Simulation summary

At the mBJ level, orthorhombic MgSiN2 (Pna21) (+1.6% uniaxial strain along [001], other dimensions held) shows a hole mass (harmonic mean over directions) of 1.701 m_e.
At the GGA-PBEsol level, pyrite-type GeN2 (Pa-3) (+1% biaxial strain in the (001) plane) shows a hole mass (harmonic mean over directions) of 0.513 m_e, an energy relative to the unstrained cell of 2.841 meV/atom and a mean in-plane stress, positive in tension of 5.494 GPa.
At the LDA level, orthorhombic Ba<sub>2</sub>O<sub>4</sub>Sn (No. 70) (remark: doubtful) shows a hole mass (harmonic mean over directions) of 1.868 m_e.
At the optB88-vdW level, monoclinic C<sub>3</sub>H<sub>6</sub>N<sub>6</sub>O<sub>5</sub> (No. 14) (remark: doubtful) shows a hole mass (harmonic mean over directions) of 7.878 m_e.